First-principles data

## amorphous Ga-Zn oxide (Ga:Zn = 1:5), Zn atom (bonded to 4 O; 2.78 Å from the defect) at interstitial H (charge -1; as H on metal; nearest metals Zn at 1.8 Å, Zn at 1.8 Å, Zn at 2.6 Å, Zn at 2.8 Å and Zn at 2.8 Å)
HSE06 on r2SCAN geometries results
remark: such values missed their lab check; a learned potential made the glass; usually not the lowest form at this charge
quadrupole coupling C_Q of ⁶⁷Zn: -15.5 MHz

## amorphous gallium zinc oxide with an atomic Ga:Zn ratio of 1:2, Zn atom (bonded to 4 O; 2.90 Å from the defect) at interstitial H (charge +1; as a hydroxyl; nearest metals Zn at 2.3 Å, Zn at 2.5 Å, Ga at 2.6 Å, Zn at 2.8 Å and Zn at 2.9 Å)
LAK on r2SCAN geometries results
remark: such values missed their lab check; a learned potential made the glass
quadrupole coupling C_Q of ⁶⁷Zn: 25.1 MHz

## amorphous indium zinc oxide with an atomic In:Zn ratio of 1:5, Zn atom (bonded to 4 O; 2.64 Å from the defect) at interstitial H (charge +1; as a hydroxyl; nearest metals In at 2.5 Å, Zn at 2.5 Å, Zn at 2.6 Å, Zn at 2.8 Å and Zn at 2.8 Å)
LAK on r2SCAN geometries results
remark: such values missed their lab check; a learned potential made the glass; includes a lasting rearrangement of the glass
quadrupole coupling C_Q of ⁶⁷Zn: 23.6 MHz